Q: What does PBEsol give for N diffusion along the coincidence interface of Ir(111) with O-terminated α-quartz SiO2(0001) (matched at 13:4 surface cells, rotated by 13.9°, SiO2 strained by -0.4% and -0.4%) (remark: the same calculation in r2SCAN missed its lab check; an idealized interface)?
A: The energy difference between substitutional N and the most stable state of N there is 1.10 eV.